Simulation summary

RbKTl2Br2Cl2 (P2/m) was studied in GGA-PBEsol, where its arithmetic mean of the Voigt and Reuss shear moduli equals 7.78 GPa, its VRH Young's modulus equals 20.48 GPa, its Γ-point frequency of the computational cell's topmost phonon branch equals 128.7 cm⁻¹, its mixing energy relative to RbKTl2Cl4 and RbKTl2Br4 in the P2/m structure equals 10.45 meV atom⁻¹, its Poisson's ratio νH in the Hill approximation equals 0.316 and its polycrystalline longitudinal elastic wave velocity vl equals 2.515 km s⁻¹. Within GFN1-xTB (tight binding), Pd7Y (Fm-3m, cubic) is found to have an arithmetic mean of the Voigt and Reuss shear moduli of 32.16 GPa, a VRH Young's modulus of 88.91 GPa, an elastic tensor component C11 of 149.4 GPa, an elastic tensor component C12 of 114.4 GPa, an elastic tensor component C44 of 48.27 GPa and a Poisson's ratio νH in the Hill approximation of 0.382. InSrO6I (P312, trigonal) was studied in PET-MAD-S 1.6 (machine-learned potential), where its arithmetic mean of the Voigt and Reuss shear moduli equals 40.25 GPa, its VRH Young's modulus equals 104.5 GPa, its elastic tensor component C11 equals 200.2 GPa, its elastic tensor component C12 equals 100.8 GPa, its elastic tensor component C13 equals 49.72 GPa and its elastic tensor component C33 equals 81.40 GPa. Within PET-OMAD-S+D3(BJ) (machine-learned potential), MgCd2Zn3Te6 (Pmm2) is found to have an arithmetic mean of the Voigt and Reuss shear moduli of 17.00 GPa, a VRH Young's modulus of 45.62 GPa, a Poisson's ratio νH in the Hill approximation of 0.342, a polycrystalline longitudinal elastic wave velocity vl of 3.544 km s⁻¹, a transverse acoustic velocity vT in polycrystalline form of 1.736 km s⁻¹ and a Debye temperature ΘD from the average sound velocity of 187.4 K. Within MACE-MPA-0 (machine-learned potential), SrMg2S3 (P-3m1, trigonal) is found to have an arithmetic mean of the Voigt and Reuss shear moduli of 38.66 GPa, a VRH Young's modulus of 96.35 GPa, an elastic tensor component C11 of 109.9 GPa, an elastic tensor component C12 of 41.81 GPa, an elastic tensor component C13 of 36.07 GPa and an elastic tensor component C33 of 121.9 GPa. Al2S2Se (I4_1md, tetragonal) was studied in PET-OMAD-S (machine-learned potential), where its arithmetic mean of the Voigt and Reuss shear moduli equals 21.03 GPa, its VRH Young's modulus equals 50.68 GPa, its elastic tensor component C11 equals 69.19 GPa, its elastic tensor component C12 equals 9.74 GPa, its elastic tensor component C13 equals 13.27 GPa and its elastic tensor component C33 equals 49.07 GPa. Within MACE-MPA-0 (machine-learned potential), AgLiSO4 (I-4, tetragonal) is found to have an arithmetic mean of the Voigt and Reuss shear moduli of 10.43 GPa, a VRH Young's modulus of 28.80 GPa, an elastic tensor component C11 of 55.51 GPa, an elastic tensor component C12 of 31.42 GPa, an elastic tensor component C13 of 34.78 GPa and an elastic tensor component C33 of 48.74 GPa. Within GGA-PBEsol, ThCaRb2Se4 (P2/m, monoclinic) is found to have an arithmetic mean of the Voigt and Reuss shear moduli of 19.97 GPa, a VRH Young's modulus of 50.21 GPa, a Poisson's ratio νH in the Hill approximation of 0.257, a polycrystalline longitudinal elastic wave velocity vl of 3.494 km s⁻¹, a transverse acoustic velocity vT in polycrystalline form of 1.997 km s⁻¹ and a Debye temperature ΘD from the average sound velocity of 209.3 K.